Simulation summary

We ran HSE06 on In2GaAl2Sb5 [I-4m2] and found that its calculated smallest direct gap is 0.990 eV.
We ran r2SCAN on Pd2CuSn [I4/mmm] (-4.5% biaxial strain in the (010) plane) and found that its lowest zone-centre optic mode frequency (negative when imaginary) is 100.4 1/cm.
We ran MACE-MPA-0 (machine-learned potential) on YAuOSe [Cmme, orthorhombic] (remark: without LO-TO splitting) and found that its highest Γ-point phonon frequency is 445 1/cm.
When zinc nitride fluoride [I4_1/amd, tetragonal] is calculated with SCAN, the calculated energy gap is 0.66 eV. Experimentally, Zn2NF (phase not stated) has a band gap of 2.8 eV.
We ran r2SCAN on Zr2TiPt3GeSi2 [Imm2] (+2.25% shear strain between [010] and [001]) and found that its lowest zone-centre optic mode frequency (negative when imaginary) is 95.31 1/cm, its ε∞ (isotropic average) is 15.85 and its isotropically averaged refractive index n(λ → ∞) is 3.981.
When Y3AsTe2 [P-3m1, trigonal] (+1.5% (0001) biaxial strain) is calculated with r2SCAN, the lowest zone-centre optic mode frequency (negative when imaginary) is 80.39 1/cm.
We ran r2SCAN on CdAlInSeTe3 [P1, triclinic] and found that its cell volume per atom is 32.8 Å^3/atom.
When AgCu2I4 [P-42m, tetragonal] is calculated with PET-MAD-S 1.6 (machine-learned potential) (remark: without LO-TO splitting), the highest Γ-point phonon frequency is 160 1/cm.
We ran PBEsol on CdSnSb2 [I-42d, tetragonal] and found that its enthalpy of formation is 0.00 eV atom⁻¹.
When sodium bismuth fluoride [I4_1/amd, tetragonal] is calculated with SevenNet-l3i5 (machine-learned potential), the bulk elastic modulus is 59 GPa.
We ran PBEsol on WMoGeSi3 [Amm2] and found that its bulk resistivity at room temperature is 15.0 μΩ-cm.
When 4H-zinc sulfide [P6_3mc, hexagonal] ([11-20] axis strained uniaxially by +1%) is calculated with PET-MAD-S 1.6 (machine-learned potential), the E_strained − E_unstrained is 0.499 meV/atom and the σ (uniaxial, tension positive) is 0.864 GPa.
When LaPd5P [P4/mmm, tetragonal] is calculated with PBEsol, the bulk elastic modulus is 150 GPa.
When YAlF6 [Fm-3m, cubic] is calculated with PET-MAD-S 1.6 (machine-learned potential), the isotropic aggregate VP is 7.135 km/s, the transverse acoustic velocity vT in polycrystalline form is 3.779 km/s and the ΘD (elastic) is 501.2 K.
When Mg2Zn2S3Te [R3m] is calculated with HSE06, the calculated energy gap is 1.24 eV.
When ZnHg2SSe2 [Cmc2_1, orthorhombic] is calculated with Stillinger-Weber (force field), the VRH shear modulus G is 24.26 GPa, the VRH Young's modulus is 64.66 GPa, the ν (Hill average) is 0.333, the isotropic aggregate VP is 3.661 km/s, the transverse acoustic velocity vT in polycrystalline form is 1.834 km/s and the ΘD (elastic) is 208.9 K.